Calculated properties

[r2SCAN] rhombohedral Hf₃O (space group R-3c, no. 167): plasma frequency = 2.17 eV, rms Fermi velocity = 3.58 ×10⁵ m/s, resistivity times mean free path = 38.4 ×10⁻¹⁶ Ω m², lowest plasma frequency = 1.79 eV, highest plasma frequency = 2.78 eV, resistivity times mean free path along best axis = 23.3 ×10⁻¹⁶ Ω m²
[r2SCAN+SOC] BaSn(PO4)2 (space group P-3): valence spin splitting = 0.00 meV, valence spin splitting coefficient α = 0.00 eV Å, conduction spin splitting = 0.00 meV, conduction spin splitting coefficient α = 0.00 eV Å
[r2SCAN] monoclinic CuAl₅Se₈ (space group C2, no. 5): electron mass (along c) = 0.17 m_e, electron mass (along b) = 0.40 m_e, electron mass (along a) = 0.41 m_e
[r2SCAN] tetragonal Y₂Rh₄GaSi₃ (space group P-4m2, no. 115): mean Bader charge (Y) = 1.80 e, mean Bader charge (Rh) = -1.30 e, mean Bader charge (Ga) = 0.30 e, mean Bader charge (Si) = 0.43 e
[r2SCAN+rVV10] cubic K₆SnI₈ (space group Fm-3m, no. 225): electron density of states mass = 1.8 m_e, effective density of conduction states at 300 K = 5.8e+19 per cm³, distance to the next conduction band = 0.37 eV, hole mass = 3.1 m_e, hole density of states mass = 7.7 m_e, effective density of valence states at 300 K = 5.4e+20 per cm³
[r2SCAN] orthorhombic Ir₈PdZnB₆ (space group Pmmm, no. 47): absorption of a small sphere in water (400 to 700 nm) = 14 μm²/μm³, absorption of a small sphere in water (700 to 1350 nm) = 6.6 μm²/μm³
[r2SCAN+U] tetragonal BaFeF₆ (space group I4/mmm, no. 139): electron density of states mass = 1.6 m_e, effective density of conduction states at 300 K = 4.9e+19 per cm³, distance to the conduction bottom of the other spin = 2.01 eV, hole mass = 1.5 m_e, hole density of states mass = 4.5 m_e, effective density of valence states at 300 K = 2.4e+20 per cm³
[r2SCAN] orthorhombic LiCu₆Al₆ (space group Immm, no. 71): states at the Fermi level per eV per atom of its element (Cu 3d) = 0.11, states at the Fermi level per eV per atom of its element (Al 3p) = 0.40